Computed values

Within r2SCAN+rVV10, CaYInBr6 in P-31c is found to have an energy spacing of the two uppermost valence bands of 0.41 eV. Within r²SCAN, Ca3N2 in Pbcn is found to have an energy spacing of the two uppermost valence bands of 0.00 eV. AgAlSnSe$_{4}$ in #82 was studied in r2SCAN+rVV10, where its energy spacing of the two uppermost valence bands equals 0.00 eV. Within r2SCAN+rVV10, K$_{2}$Cd$_{2}$SeS$_{2}$ in #12 is found to have an energy spacing of the two uppermost valence bands of 0.75 eV. Within r2SCAN+rVV10, K$_{2}$As$_{3}$ in #69 is found to have an energy spacing of the two uppermost valence bands of 0.74 eV. Na$_{3}$Sr$_{3}$Bi$_{2}$P in #189 was studied in r2SCAN+rVV10, where its energy spacing of the two uppermost valence bands equals 0.27 eV. Y$_{3}$Bi$_{5}$O$_{12}$ in #217 was studied in r²SCAN, where its energy spacing of the two uppermost valence bands equals 0.00 eV. Within r2SCAN+rVV10, KNaAgBr$_{3}$ in #11 is found to have an energy spacing of the two uppermost valence bands of 0.01 eV. C$_{13}$H$_{15}$IO$_{4}$ in #1 was studied in r2SCAN+rVV10, where its energy spacing of the two uppermost valence bands equals 0.04 eV. Within r2SCAN+rVV10, K2BiScTe4 in P2/m is found to have an energy spacing of the two uppermost valence bands of 0.00 eV. CuGa$_{5}$Te$_{8}$ in #111 was studied in r2SCAN+rVV10, where its energy spacing of the two uppermost valence bands equals 0.00 eV. C6H8N2O2S2 in P21/c was studied in r2SCAN+rVV10, where its energy spacing of the two uppermost valence bands equals 0.00 eV.